{"compound": "KNa2BaFeTi3Si4O18", "space_group": "P1", "method": "derived from displacements and Berry phases for the dielectric response (r2SCAN+U)", "mean frequency of the polar vibrations [cm⁻¹]": 210}
{"compound": "ZnNiSi2O6", "space_group": "#15", "method": "derived from displacements and Berry phases for the dielectric response (r2SCAN+U)", "mean frequency of the polar vibrations [cm⁻¹]": 263}
{"compound": "BaCrF5", "space_group": "#19", "method": "derived from displacements and Berry phases for the dielectric response (r2SCAN)", "mean frequency of the polar vibrations [cm⁻¹]": 119}
{"compound": "Y3CoO6", "space_group": "#36", "method": "derived from displacements and Berry phases for the dielectric response (r2SCAN)", "mean frequency of the polar vibrations [cm⁻¹]": 254}
{"compound": "CdNi2TeO6", "space_group": "#146", "method": "derived from displacements and Berry phases for the dielectric response (r2SCAN+U)", "mean frequency of the polar vibrations [cm⁻¹]": 233}
{"compound": "Na4CoO3", "space_group": "#9", "method": "derived from displacements and Berry phases for the dielectric response (r2SCAN+U)", "mean frequency of the polar vibrations [cm⁻¹]": 99}
{"compound": "Zr15VO32", "space_group": "#1", "method": "derived from displacements and Berry phases for the dielectric response (r2SCAN)", "mean frequency of the polar vibrations [cm⁻¹]": 292}
{"compound": "Mg3MnS4", "space_group": "P-43m", "method": "derived from displacements and Berry phases for the dielectric response (r2SCAN)", "mean frequency of the polar vibrations [cm⁻¹]": 318}
{"compound": "ZnMnTi2O6", "space_group": "#146", "method": "derived from displacements and Berry phases for the dielectric response (r2SCAN+U)", "mean frequency of the polar vibrations [cm⁻¹]": 225}
{"compound": "Mg4MnSe5", "space_group": "#82", "method": "derived from displacements and Berry phases for the dielectric response (r2SCAN+rVV10)", "mean frequency of the polar vibrations [cm⁻¹]": 261}
{"compound": "orthorhombic GdScO3", "method": "derived from displacements and Berry phases for the dielectric response (r2SCAN)", "mean frequency of the polar vibrations [cm⁻¹]": 177}
{"compound": "FeVMoO7", "space_group": "#2", "method": "derived from displacements and Berry phases for the dielectric response (r2SCAN+U)", "mean frequency of the polar vibrations [cm⁻¹]": 242}
{"compound": "CaMnGe2O6", "space_group": "#15", "method": "derived from displacements and Berry phases for the dielectric response (r2SCAN+U)", "mean frequency of the polar vibrations [cm⁻¹]": 235}
{"compound": "Mn2GaPaO6", "space_group": "#146", "method": "derived from displacements and Berry phases for the dielectric response (r2SCAN)", "mean frequency of the polar vibrations [cm⁻¹]": 224}
{"compound": "Li4Mn3Fe(BO3)4", "space_group": "#1", "method": "derived from displacements and Berry phases for the dielectric response (r2SCAN+U)", "mean frequency of the polar vibrations [cm⁻¹]": 260}
{"compound": "Ba3Fe2WO9", "space_group": "#186", "method": "derived from displacements and Berry phases for the dielectric response (r2SCAN+U)", "mean frequency of the polar vibrations [cm⁻¹]": 149}